First-principles data

crystal  case  method  remark  electric quadrupole coupling constant C_Q of the O-17 nucleus [MHz]
InGaZnO₄ in a low-density amorphous state at 5.53 g/cm³  O atom (bonded to 1 In, 1 Ga and 2 Zn; 3.05 Å from the defect) at interstitial H (charge -1; as H on metal; nearest metals Zn at 1.7 Å, In at 1.9 Å, Zn at 2.9 Å, In at 2.9 Å and In at 3.4 Å)  HSE06 on r²SCAN geometries  such values missed their lab check; a learned potential made the glass; usually not the lowest form at this charge  -3.42